cesium iron oxide (CsFeO4) (space group Pnma, no. 62) by r2SCAN, calibrated => δ_IS(⁵⁷Fe) -1.34 mm/s